Computed values

DFT-PBEsol run on hcp aluminium(10-10) surface, 7.4 Å thick film finished: work function = 4.3 eV; vs lab value: Al (Fm-3m): work function = 4.41 eV
DFT-PBE run on CdSnO3 (cadmium metastannate) [C2/m], (1 0 0) slab, 11.6 Å thick film finished: electron affinity = 6.1 eV
DFT-PBEsol run on MgSn2Pb2Se3Te2 [Cm] (remark: doubtful: it includes the strain energy of another functional's geometry) finished: energy of mixing from MgPb4Se3Te2 and MgSn4Se3Te2 in the Cm structure = 2.391 meV/atom
DFT-PBEsol run on VCoPd3Ni3 [P-4m2] finished: density of states within about 0.4 eV of the Fermi level = 1.277 states/eV per atom, spin polarisation near the Fermi level = -59.71 %, largest spin moment on one atom = 1.933 μB
DFT-PBEsol run on ordered PbHf0.25Zr0.25Ti0.5O3 [I4mm] finished: calculated band gap = 2.4 eV
DFT-PBE run on Al1 In5 N6 [P3m1], neutral In vacancy (site 2 of 5), 36-site supercell, all Δμ = 0 relative to the elemental phases finished: defect formation energy = 6.0 eV
DFT-PBEsol run on Ta2O5 (tantalum(V) oxide) [Cmmm], (0 1 0) slab, 19.7 Å thick film finished: calculated band gap = 0.9 eV; vs lab value: bulk Ta2O5 (phase not stated): band gap = 4.2 eV (300 K)
DFT (LDA) run on O9 Sr3 Ti2 Zr1 [P-3m1], neutral Ti vacancy, 30-atom host supercell finished: mean outward shift of the defect site's first shell of neighbours = 0.058 Å, largest shift of a host atom = 0.312 Å